First-principles data

Q: What does MACE-MPA-0 (machine-learned potential) give for hexagonal Lu2 Sc2 Si3 (space group P-6m2) (at 4 GPa)?
A: The mean atomic volume is 24.0 Å^3/atom.

Task: estimate the DFT-PBE result for rhombohedral Cd2 O7 Zn5 (space group R3m).
Answer: mean atomic volume 13.6 Å^3/atom